DFT results

| Crystal | Symmetry | Case | experimental value | Theory | Result |
|---|---|---|---|---|---|
| Pb9Cu4Se9S2 | C2/m | - | - | r2SCAN | net spin moment 0.00 μB per atom |
| Au5Si3 | Pnc2 | - | - | PBEsol | E_form -0.04 eV atom⁻¹ |
| Ta3O5F4 | C2/m | - | - | r2SCAN | calculated VBM–CBM gap 0.00 eV |
| Ti2VMn5Co4Ge4 | P-42m | - | - | r2SCAN | density 8.20 g/cm^3; ΔE vs. competing phases 171 meV/atom; atomization energy per atom 4.27 eV atom⁻¹; total density of states (TDOS) at EF 0.26 per eV per atom |
| LaPSe4 | I41/acd | - | - | HSE06 | calculated lowest direct bandgap 2.56 eV; density 4.65 g/cm^3; ΔE vs. competing phases -64 meV/atom |
| lithium iodide (LiI) | P4/nmm | - | LiI (rock salt, Fm-3m): band gap 6.1 eV (mostly low-temperature values) | HSE06 | calculated lowest direct bandgap 5.14 eV |
| nickel selenate (NiSeO4) | Cmcm | - | density 4.808 g/cm³ (NiSO4 type, 298 K, X-ray density, X-ray powder diffraction) | r2SCAN+U | density 4.77 g/cm^3; ΔE vs. competing phases -79 meV/atom |
| Pb7Sb2F20 | Imm2 | - | - | r2SCAN+rVV10 | static εr 29.4 |
| Be2VN3 | P1 | - | - | at 0 K, r2SCAN | largest component of the clamped Pockels tensor 4.75 pm/V; n³r^S in the optimum orientation 93.8 pm/V; maximum ratio of clamped n³r to the dielectric constant in the field direction 6.30 pm/V |
| Zr3Ta2CuSn3 | P63/mcm | - | - | r2SCAN | volume 19.7 Å³ per atom |
| Rb2CdGeTe4 | I-42m | temperature: 300 | - | HSE06 | lattice part of the thermal conductivity parallel to c at room temperature (Boltzmann transport theory, HSE06 hybrid DFT) 1.15 W m⁻¹ K⁻¹ |
| Na9Sr(CN2)5(N3) | P4/mmm | - | - | r2SCAN | volume 14.0 Å³ per atom |
| Lu2ZrS5 | Pnma | - | - | MPB, on r2SCAN+rVV10 with the gap of HSE06 | shortest wavelength with anomalous dispersion in a waveguide 698 nm |
| MgGe2Br6 | Pa-3 | - | - | HSE06 | calculated VBM–CBM gap 4.57 eV |
| MgZrTe2I2 | P-3m1 | - | - | r2SCAN+D4 | density 5.17 g/cm^3; ΔE vs. competing phases 11 meV/atom |
| Ga3AlTeSe3 | P3m1 | - | - | r2SCAN+D4 | volume 26.2 Å³ per atom |